* tetragonal AlCuPt₂ (No. 123), +2.4% uniaxial strain along [001]: MACE-MPA-0 (machine-learned potential) V/N 14.2 A^3/atom
* half-Heusler HfPtGe (F-43m): PET-MAD-S 1.6 (machine-learned potential) V/N 19.1 A^3/atom
* trigonal Ge₃Si₂Sn (No. 156): GFN1-xTB (tight binding) V/N 24.6 A^3/atom
* orthorhombic Bi₂Ga₂Mn₂O₉ (No. 55): PBE+U V/N 14.1 A^3/atom
* Na6PbWO8 (P2): GGA-PBEsol V/N 12.6 A^3/atom
* tetragonal O₅SnW (No. 107), at 2 GPa: GGA-PBEsol V/N 18.2 A^3/atom
* monoclinic As₂BaNi₂ (No. 12): CHGNet 0.3.0 (machine-learned potential) V/N 20.5 A^3/atom
* monoclinic C₄PbSi₃ (No. 8): GGA-PBEsol V/N 12.0 A^3/atom